DFT results

DFT-HSE06 gives wurtzite ZnSe (+2% biaxial strain in the (0001) plane) a calculated widest band gap in the vicinity of the Fermi level of 2.505 eV and a calculated energy of the lowest unoccupied state relative to the highest occupied state of 2.505 eV. Measurements on unstrained ZnSe (wurtzite, P63mc) find a band gap of 2.8 eV.